{"compound": "capacitor at V = 0 (film: wurtzite Al0.67Sc0.33N (0001), both electrodes: TiN (111) with Ti termination)", "system": "8 cation planes, ordered alloy, zigzag minority-cation chains, rock-salt TiN matched to film, abrupt, single domain, Nb-for-metal swap in the first electrode plane at the top interface, polarized away from the top interface", "method": "LDA on r2SCAN+rVV10 geometries", "remark": "not checked against measurements; the electrode is strained by up to 5.6%", "shift in the top-interface electron SBH from the unmodified interface's [eV]": -0.03}
{"compound": "polar Pca2_1 Hf0.5Zr0.5O2(001) slab between the (110) faces of two tungsten electrodes shorted together", "system": "8 cation monolayers, chemically ordered alloy, epitaxially strained bcc W, ideal abrupt monodomain, nonpolar reference cubic fluorite, Ti substituted for the electrode metal in the plane next to the film at the top interface, P pointing into the top interface", "method": "TASK on r2SCAN+rVV10 geometries", "remark": "not checked against measurements; a band edge is near the Fermi level in r2SCAN+rVV10, so carriers may spill into the film; electrons in the film probably pin an interface's barrier", "shift in the top-interface electron SBH from the unmodified interface's [eV]": -2.10}
{"compound": "short-circuited Mo(110)/wurtzite Al0.67Sc0.33N(0001)/Mo(110) capacitor", "system": "8 cation planes thick, ordered alloy with zigzag chains of the rarer cation, bcc Mo strained to fit the film, abrupt single-domain model, with Ru in place of the metal of the electrode's first plane at its top interface, polarized away from the top interface", "method": "LDA on r2SCAN+rVV10 geometries", "remark": "not checked against measurements; an electrode reconstructed", "shift in the top-interface electron SBH from the unmodified interface's [eV]": 0.47}
{"compound": "polar Pca2_1 Hf0.5Zr0.5O2(001) slab between the (110) faces of two molybdenum electrodes shorted together", "system": "8 cation monolayers, chemically ordered alloy, epitaxially strained bcc Mo, ideal abrupt monodomain, nonpolar reference cubic fluorite, Ta substituted for the electrode metal in the plane next to the film at the top interface, P pointing toward the bottom, away from the top interface", "method": "RPBE on r2SCAN+rVV10 geometries", "remark": "not checked against measurements", "shift in the top-interface electron SBH from the unmodified interface's [eV]": -0.25}